Simulation summary

We ran r²SCAN + spin-orbit coupling on Fe2Pd6Ge (space group Fmmm) and found that its orbital moment μ_L of Fe for b-axis magnetisation is 0.058 Bohr magnetons and its iron orbital moment m_orb for S ∥ a is 0.038 Bohr magnetons.

We ran DFT-r2SCAN on Cu2AlSnSe4 (space group #121) and found that its stiffness coefficient c66 is 0.7 GPa.

When Ca2H3Br (space group #164) (300 K) is calculated with DFT-r2SCAN, the median mean free path of heat carriers is 5.7 nm and the κ-weighted median phonon relaxation time is 2.7 ps.

We ran r²SCAN+rVV10 on Tl2HgBr4 (space group C2/m) and found that its electric field gradient V_zz at Hg is -28.8 ×10²¹ V/m², its η_Q(Hg) is 0.30, its magnitude of the Hg quadrupole coupling constant is 269 MHz and its max. NQR freq. (Hg) is 137 MHz.

When GGG (Gd3Ga5O12) (600 K) is calculated with DFT-r2SCAN, the frequency at which the normalised accumulated lattice thermal conductivity for 100 nm crystallites reaches 50% is 49 cm^-1 and the frequency at which the normalised accumulated lattice thermal conductivity for 100 nm crystallites reaches 90% is 151 cm^-1.

When bismuth oxide (11-1) (P2_1/c) deposited on zirconia (101) (P4_2/nmc) is calculated with r²SCAN+rVV10 with HSE06 band edges (remark: this method missed its lab check), the conduction-band offset (Bi2O3 minus ZrO2) is -1.30 eV.

We ran DFT-r2SCAN on the 197Au Mössbauer spectrum of La3Au2Ge4 (space group #12) and found that its Au quadrupole splitting is 3.07 mm/s, its electric field gradient V_zz at Au is 28.9 ×10²¹ V/m² and its η_Q(Au) is 0.11.

When CaV4O10 (space group #25) is calculated with DFT-r2SCAN, the DOS at the Fermi level is 0.21 per eV per atom, the Sommerfeld constant without mass enhancement is 7.7 mJ/(mol K²) and the volumetric mass density is 3.48 g/cm3.

When KNaRhO3 (space group C2/m) is calculated with DFT-HSE06, the calculated energy band gap is 0.97 eV.

When SiO2 (space group #36) is calculated with DFT-r2SCAN, the Fröhlich electron-phonon coupling parameter for holes is 7.52.

We ran r²SCAN + spin-orbit coupling on Ti3VRu2 (space group P4/mmm) and found that its magnetocrystalline anisotropy K is 0.12 MJ/m³ and its anisotropy energy E_ani is 0.067 meV per magnetic atom.

We ran DFT-r2SCAN on the 197Au Mössbauer spectrum of La2Cu3AuGe4 (space group P-4m2) and found that its Au quadrupole splitting is -0.64 mm/s, its electric field gradient V_zz at Au is -6.04 ×10²¹ V/m² and its η_Q(Au) is 0.00.

When VCr3Pt12 (space group #123) is calculated with r²SCAN + spin-orbit coupling, the magnetocrystalline anisotropy K is -0.23 MJ/m³ and the anisotropy energy E_ani is -0.084 meV per magnetic atom.

We ran DFT-r2SCAN on Ac2AuAs2O (space group #12) and found that its electric field gradient V_zz at Au is 50.5 ×10²¹ V/m², its η_Q(Au) is 0.32, its magnitude of the Au quadrupole coupling constant is 668 MHz and its max. NQR freq. (Au) is 339 MHz.

When BaSrZnP2 (space group #36) is calculated with HSE06 + spin-orbit coupling, the Seebeck coefficient S_b of the undoped material at 600 K is 128 μV K⁻¹, the intrinsic c-axis thermopower at 600 K is -94 μV K⁻¹ and the intrinsic c-axis thermopower at 900 K is -4 μV K⁻¹.

We ran r²SCAN + spin-orbit coupling on p-type conduction in Ba2LaSnS5 (space group #36) (remark: The undoped crystal's own electrons and holes change the coefficient by 10 μV/K or more up to 10²¹ per cm³ at 300 K, up to 10²¹ at 600 K and up to 10²¹ at 900 K, and the second set's often at heavier doping and lower temperature too. Those values, of which some even have their sign reversed, hang on the overlap, and on giving electrons and holes the same relaxation time. r2SCAN can close a real gap. HSE06 gives these bands no gap) and found that its thermopower at 300 K for a doping level of 1e+19 cm⁻³ is 2 μV K⁻¹ and its thermopower at 300 K for a doping level of 1e+20 cm⁻³ is 2 μV K⁻¹.

We ran r²SCAN+rVV10 on indium niobate (010) (P2/c) on barium iodide (101) (Pnma) and found that its interface dipole is -1.58 eV.

We ran DFT-r2SCAN on Sc4AuZnC2 (space group #187) and found that its electric field gradient V_zz at Au is -5.01 ×10²¹ V/m², its η_Q(Au) is 0.00, its magnitude of the Au quadrupole coupling constant is 66.3 MHz and its max. NQR freq. (Au) is 33.1 MHz.

When NbV2Pt (space group #131) is calculated with DFT-r2SCAN, the electric field gradient V_zz at Pt is 2.16 ×10²¹ V/m² and the η_Q(Pt) is 0.88.

When the In0.25Al0.625Ga0.125N–InxGa1−xN (x = 0.0625) heterointerface, pseudomorphic on GaN(0001) is calculated with HSE06 + spin-orbit coupling (remark: the electron barrier from the first layer into the second missed its lab check), the conduction-band offset (In0.0625Ga0.9375N minus In0.25Al0.625Ga0.125N) is -0.109 eV.

When W substituting for Ta in Ta6O13(TeO3)2 (space group #176) is calculated with r²SCAN+rVV10 with HSE06 band edges, the E(+/0) - E_VBM is 3.27 eV, the E_CBM - E(+/0) is 1.06 eV, the E(0/−) - E_VBM is 3.76 eV and the E_CBM - E(0/−) is 0.57 eV.

We ran DFT-r2SCAN on YMg5 (space group #189) and found that its electron count per formula unit in the interstitial region is 0.34.

We ran DFT-r2SCAN on YTiIr2Al (space group #119) and found that its electric field gradient V_zz at Ir is -30.5 ×10²¹ V/m², its η_Q(Ir) is 0.63, its magnitude of the Ir quadrupole coupling constant is 602 MHz and its max. NQR freq. (Ir) is 320 MHz.

We ran DFT-r2SCAN on Y2VO4(AsO4) (space group #119) and found that its square root of the c-axis mean-square displacement (MSD) of Y at 298 K is 0.060 Å, its root-mean-square displacement of yttrium perpendicular to the c axis at 298 K is 0.069 Å, its square root of the c-axis mean-square displacement (MSD) of V at 298 K is 0.054 Å, its root-mean-square displacement of vanadium perpendicular to the c axis at 298 K is 0.068 Å, its square root of the c-axis mean-square displacement (MSD) of As at 298 K is 0.054 Å and its root-mean-square displacement of arsenic perpendicular to the c axis at 298 K is 0.068 Å.